Calculated properties

DFT (r2SCAN) predicts that an O atom (bonded to 2 In, 1 Ga and 1 Zn; to 2 In and 1 Ga without the defect; 2.60 Å from the defect) at interstitial H (charge -1; as H on metal; nearest metals Ga at 1.7 Å, Zn at 1.8 Å, Ga at 2.9 Å, Zn at 2.9 Å and Ga at 3.2 Å) in amorphous InGaZnO4 (remark: not checked against measurements; a learned potential made the glass; usually not the lowest form at this charge; without the cell's charged background, about 0.2 eV higher per unit of positive charge; with the core hole its sign may differ) has an O 1s BE shift (initial state only) vs. mean O BE of the defect-free film of -0.42 eV and an initial-state ΔBE(O 1s) vs. the same atom without the defect of -0.01 eV.
DFT (r2SCAN) predicts that an O atom (bonded to 2 In and 1 Ga; 3.68 Å from the defect) at interstitial H (charge +1; as a hydroxyl; nearest metals In at 2.5 Å, Ga at 2.6 Å, In at 2.7 Å, In at 2.7 Å and In at 2.8 Å) in amorphous indium gallium zinc oxide with an atomic ratio of In:Ga:Zn = 3:1:1 (remark: not checked against measurements; a learned potential made the glass; without the cell's charged background, about 0.2 eV higher per unit of positive charge; with the core hole its sign may differ) has an O 1s BE shift (initial state only) vs. mean O BE of the defect-free film of -0.10 eV and an initial-state ΔBE(O 1s) vs. the same atom without the defect of 0.11 eV.